DFT results

C18H12N2O2Pt [P21/c, no. 14] was studied in HSE06, where its computed least direct gap equals 2.41 eV, its computed band gap with spin-orbit coupling equals 2.23 eV and its computed least direct gap with spin-orbit coupling equals 2.37 eV.
Within r2SCAN, NaSn2 [C2/m, no. 12] is found to have a nearest neighbours (Sn–Sn) of 2.86 Å and a nearest neighbours (Na–Sn) of 3.14 Å.
WCoNi2 [Cmcm] was studied in r2SCAN, where its electrons per atom (filled shells, W 5d) equals 5.1, its band centre from the Fermi level (filled shells, W 5d) equals -3.75 eV, its electrons per atom (filled shells, Co 3d) equals 7.8, its band centre from the Fermi level (filled shells, Co 3d) equals -2.58 eV, its electrons per atom (filled shells, Ni 3d) equals 8.8 and its band centre from the Fermi level (filled shells, Ni 3d) equals -2.60 eV.
LuPSe4 [P-1, no. 2] was studied in r2SCAN+rVV10, where its energy of formation equals -0.93 eV per atom.
Within r2SCAN, YBO3 [P-1] is found to have a mean Bader charge (Y) of 2.31 e, a mean Bader charge (B) of 2.41 e and a mean Bader charge (O) of -1.57 e.
Within r2SCAN+rVV10, Ga4Bi3As [R3m, no. 160] is found to have an elastic constant (C11) of 88.7 GPa, an elastic constant (C12) of 32.5 GPa, an elastic constant (C13) of 26.5 GPa, an elastic constant (C33) of 97.8 GPa, an elastic constant (C44) of 24.3 GPa and an elastic constant (C14) of 7.7 GPa.
Fr3CoF6 [P-1] was studied in HSE06, where its computed least direct gap equals 4.23 eV and its computed band gap with spin-orbit coupling equals 4.16 eV.
Within HSE06, Cs4AgAuP2 [C2/m] is found to have a computed band gap of 1.41 eV.
La3Pd4Ga2 [C2/m, no. 12] was studied in r2SCAN, where its unscreened plasma energy of free electrons equals 3.17 eV, its least unscreened plasma energy over polarisations equals 2.44 eV, its lowest plasmon equals 11.50 eV, its plasmonic quality −ε1/ε2 at 633 nm equals 0.43, its sunlight absorbed by an opaque piece equals 41 % and its daylight through a 10 nm film equals 37 %.
beta-RuP4 was studied in r2SCAN shifted to the HSE06 gap, where its refractive index at long wavelengths equals 3.68, its electronic permittivity equals 13.6, its refractive index at 589 nm equals 4.26, its birefringence at long wavelengths equals 0.095, its birefringence at 589 nm equals 0.167 and its onset of direct absorption at 1 per μm equals 2.27 eV.
Within r2SCAN, Sc2IrGa8 [P4/mmm, no. 123] is found to have a mean Bader basin volume (Sc) of 11.3 Å³, a mean Bader basin volume (Ir) of 22.1 Å³ and a mean Bader basin volume (Ga) of 17.7 Å³.
Co2ZnGe2 [Pmma] was studied in HSE06, where its computed band gap equals 0.00 eV.
Within r2SCAN, NbAl [Cmmm, no. 65] is found to have an electrons per atom (filled shells, Nb 4d) of 4.4, a band centre from the Fermi level (filled shells, Nb 4d) of -2.30 eV, an electrons per atom (filled shells, Al 3p) of 2.1 and a band centre from the Fermi level (filled shells, Al 3p) of -3.43 eV.
Within r2SCAN, TiTaVIr [F-43m] is found to have a mean Bader basin volume (Ti) of 9.7 Å³, a mean Bader basin volume (Ta) of 15.1 Å³, a mean Bader basin volume (V) of 12.3 Å³ and a mean Bader basin volume (Ir) of 24.1 Å³.
La8CoPt2 [C2/m, no. 12] was studied in r2SCAN, where its mean Bader basin volume (La) equals 32.4 Å³, its mean Bader basin volume (Co) equals 25.6 Å³ and its mean Bader basin volume (Pt) equals 33.8 Å³.
Within r2SCAN, ZnGaAl4 [P21/m, no. 11] is found to have a bulk modulus of 85 GPa.
Sr5W2N7 [P-1] was studied in r2SCAN shifted to the HSE06 gap, where its computed onset above band gap equals 0.11 eV, its onset of direct absorption at 10 per μm equals 3.65 eV, its direct absorption at 589 nm equals 0.00 per μm and its efficiency of an ideal solar cell 0.5 μm thick by direct absorption equals 15.9 %.
MnGaF5 [C2/c, no. 15] was studied in r2SCAN+U, where its mean Bader charge (Mn) equals 1.70 e, its mean Bader charge (Ga) equals 2.22 e and its mean Bader charge (F) equals -0.78 e.
Within r2SCAN, SrNi2Cu [R3m] is found to have a log moment slope with log volume of 2.13 and a hydrostatic bulk modulus of 72.0 GPa.
La6PdGa3 [Pnnm, no. 58] was studied in r2SCAN, where its resistivity times mean free path along worst axis equals 38.4 ×10⁻¹⁶ Ω m².
Bi2SbS4I [C2/m] was studied in r2SCAN+rVV10, where its volume equals 26.4 Å³ per atom.
When CsNiF3 (2H, P63/mmc) is measured, the ordered moment is 2.25 μB (for Ni, in the basal plane, 0 K, neutron diffraction). 6H-CsNiF3 [P63/mmc] was studied in HSE06, where its sizes of the largest moments within atomic spheres (Ni) equals 1.77 μB.
Within r2SCAN+rVV10, C10H17NO3 [P21] is found to have a mean Bader basin volume (C) of 7.6 Å³, a mean Bader basin volume (H) of 6.5 Å³, a mean Bader basin volume (O) of 14.9 Å³ and a mean Bader basin volume (N) of 10.9 Å³.
Ce2ScI6 [C2/m, no. 12] was studied in r2SCAN+rVV10, where its hole mass within layers equals 4.0 m_e, its hole density of states mass equals 5.5 m_e, its effective density of valence states at 300 K equals 3.2e+20 per cm³, its distance to the next valence band of its spin equals 0.20 eV and its distance to the valence top of the other spin equals 2.84 eV.